Computed values

aqueous Y(OH)2(H2O)-OY(OH)2(H2O) + HF + H3O⁺ reaction (Y–O cleavage, Y2O3 cluster model), route starting with metal binding of the new group, in 1 M pre-associated etchant with 3 extra explicit solvent waters
functional: ωB97M-V/C-PCM//B3LYP-D4
remark: this method missed its lab check; includes the metal's uptake of water; the metal may hold too few waters; forms with a further bridge, which can be much lower, were left out
G(reactant complex) − G(separated reactants) at 25 °C: -250.3 kJ mol⁻¹
ΔG_TS1 relative to the sum of the isolated reactants (Y–F bond making, T = 25 °C): -239.1 kJ mol⁻¹
G(intermediate) − G(separated reactants) at 25 °C (bond intact, new non-aqua ligand on the metal): -289.6 kJ mol⁻¹
Gibbs free energy of TS2 (Y–O bond cleavage) relative to the separated reactants at 25 °C: -234.3 kJ mol⁻¹
Gibbs energy ΔG of the post-reactive complex relative to the reactants at infinite separation (25 °C): -256.6 kJ mol⁻¹

Ti2AlN (P63/mmc), Cd migration by the vacancy mechanism, on Al's site, paired with a vacancy of Al
functional: optB86b-vdW on r2SCAN geometries
remark: not checked against measurements
solute–vacancy binding energy (positive = attractive): 0.04 eV

the reaction Hf(NH2)CpCl3* → HfCpCl3* + NH2* on Hf/N-terminated HfN(100)
functional: harmonic transition-state theory on optB88-vdW//rev-vdW-DF2
remark: the same calculation in rev-vdW-DF2 missed its lab check on barriers
log10 k_fwd (s⁻¹) at 200 °C: 1.7
log10 k_fwd (s⁻¹) at 300 °C: 3.5
log10 k_fwd (s⁻¹) at 400 °C: 4.8
log10 of the reverse rate constant in s⁻¹ at 300 °C, per site at unit coverages: 4.9

zinc-blende GaAs (F-43m), Ag on Ga's site, charge -2, atom: Ga with 4 As at 2.40 to 2.47 Å, 4.0 Å from the defect
functional: r2SCAN ΔSCF
remark: such values missed their lab check, which had only other elements; one k-point can split like atoms by about 0.3 eV
Ga 2p binding energy shift with respect to the pristine bulk: -0.56 eV
initial-state component of the gallium 2p XPS chemical shift, referenced to the defect-free host: -0.55 eV
screening contribution to the Ga 2p binding-energy shift with respect to the pristine crystal: -0.01 eV